We ran r²SCAN on GaN4Sc3 in C2/m and found that its mean distance between the gallium site and the 6 closest atoms is 2.203 Å.

When GaInN2 in Pm is calculated with GGA-PBEsol, the mean distance between the gallium site and the 6 closest atoms is 2.187 Å.

When Ga5N6Y in P2/m is calculated with GGA-PBEsol, the mean distance between the gallium site and the 6 closest atoms is 2.153 Å.

We ran GGA-PBEsol on Cu2GaInO4 in P2/m and found that its mean distance between the gallium site and the 6 closest atoms is 2.023 Å.

We ran GGA-PBE on GaO7ScSi2 in C2 and found that its mean distance between the gallium site and the 6 closest atoms is 2.031 Å.

We ran GGA-PBEsol on GaN8Sc3Y4 in P2/m and found that its mean distance between the gallium site and the 6 closest atoms is 2.274 Å.